Interstitial Ir in beta-Si3N4 (P63/m) (net spin 1 μB at charge 0 and 0 μB at charge -1) was studied in HISS (remark: this method missed its lab check), where its acceptor ionization energy (0/-) equals 4.13 eV and its E_CBM - E(0/-) equals 2.50 eV.
Within r2SCAN+rVV10, the etch step (*O)2Si(OH)2 + HF(g) + HF(g) → (*O)SiF(OH)2 + *OH + HF(g) (HF breaking the Si-O back bond, with a second HF as the proton's relay) on amorphous SiO₂ with an OH coverage of 4.1 nm⁻² (1.45 nm² cell, Si site starting with 1.60, 1.63, 1.64 and 1.64 Å bonds to O) (remark: one patch of a glass that a learned potential made; one site of one small amorphous model; the surface is metastable, as it has a lower form) is found to have an equilibrium length of the newly formed Si-F bond in the optimized product structure of 1.60 Å and an equilibrium length of the newly formed O-H bond in the optimized product structure of 0.96 Å.
removal of a neutral CH₂OH fragment from CF₃CH₂OH⁺ in vacuum to leave CF₃⁺ (parent molecule: 2,2,2-trifluoroethanol) was studied in ωB97M-V//ωB97X-D3(BJ) (remark: not checked against measurements), where its dissociation energy D_0 equals 2.08 eV.
the reaction in which HF₂⁻ cleaves the B–O bond of the borosilicate glass model fragment B(OH)₂-OSi(OH)₃ in an aqueous medium (3 additional explicit water molecules, 1 M etchant, associative pathway, not the lowest path found) was studied in ωB97M-V/SMD//B3LYP-D4 (remark: this method missed its lab check), where its activation free energy at 25 °C (largest rise from the reactants or any earlier minimum) equals 37.8 kJ/mol.
Within LC-ωPBE, a Ga dangling bond (backed by two As and one O) near the interface of Al2O3 on cation-terminated In0.5Ga0.5As(001) (0.5 Å into the In0.5Ga0.5As from interface 2, the lower cation-terminated (001) face of In0.5Ga0.5As against Al2O3, total charge 0, reaction: Ga• + H2O → Ga-OH + H) (remark: one path at one site in one model; the released atom ends up bonded, not free; the products have a lower arrangement; not checked against measurements) is found to have an activation energy of the reverse reaction of 0.51 eV.
the gas-phase dissociative ionization e⁻ + WOCl4(SMe2) → WOCl3(SMe2)⁺ + Cl + 2 e⁻ was studied in B2GP-PLYP-D3(BJ)//ωB97X-D3(BJ) (remark: not checked against measurements), where its thermodynamic threshold energy at 0 K equals 9.99 eV.
Within ωB97X-D3(BJ), gaseous AsHI⁺ (singlet, cation of: hydridoiodoarsenic) is found to have a ZPE correction of 0.208 eV.
gaseous InH2(SiMe3)⁺ (doublet, in loosely held pieces, cation of: dihydrido(trimethylsilyl)indium) was studied in ωB97X-D3(BJ), where its ZPE correction equals 3.361 eV.